{"formula": "orthorhombic RuCo2PtAl4", "sg": "Cmmm, no. 65", "case": "Co_{Pt}^0 center, under -1.5% of biaxial strain in the (001) plane ({100} on the underlying tetragonal axes), 32-atom cell", "xc": "PBEsol", "density of states within about 0.4 eV of the Fermi level [states/eV per atom]": 0.375}
{"formula": "HfTi3C3N", "sg": "R3m", "xc": "PBE", "density of states within about 0.4 eV of the Fermi level [states/eV per atom]": 0.185}